Calculations on Cs3Sc2NpS6 (C2/m) with r2SCAN+rVV10 yield a me* of 0.57 m_e. Calculations on MgB2O4 (C2/c) with DFT-r2SCAN yield a me* of 0.57 m_e.